First-principles data

* intermetallic Y₃Pd₂Al₇ (R3̄m, no. 166), Ag(Pd) center, 1 in every 8 substituted: SG4 density of states within about 0.4 eV of the Fermi energy 0.481 states/eV per atom